First-principles data

We ran r2SCAN on monoclinic AgTaO₃ (silver tantalate) in C2/m (+0.8% isotropic strain within the (010) plane) and found that its lattice constant a is 9.600 Å, its lattice constant b is 8.283 Å, its lattice constant c is 7.272 Å, its density is 7.757 g/cm³, its mean distance to the nearest neighbour is 1.965 Å and its shortest distance from O to its first shell of neighbours is 1.812 Å. Measurements on unstrained AgTaO3 (perovskite type) find a density of 9.244 g/cm³ (X-ray cell volume).